Compound & Case & Theory & Remark & Reactive chemisorption energy, gas-phase reference (negative = exothermic) [eV] \\
\hline
atomic Cl adsorbed on amorphous SiO2 with 4.1 Si-CH3 per nm² & coverage 0.69 per nm², reacted: on 1 Si, CH3 came loose from the slab, and in the surface 1 Si-C bond opened & rev-vdW-DF2//r2SCAN+rVV10 & not checked against measurements; one small patch, and a learned potential made the glass; other products may be lower & -1.09 \\
trifluoroacetylacetone (enol) adsorbed on Si(100)-(2×1), with one OH and one H on each dimer, and every OH on the same side of the row & coverage 0.85 per nm², reacted: 1 of its O on 1 Si, 1 of its C on 1 Si, inserted into a surface bond, and in the surface 1 Si-Si bond opened & ωB97M-V//r2SCAN+rVV10 & not checked against measurements; other products may be lower & -1.44 \\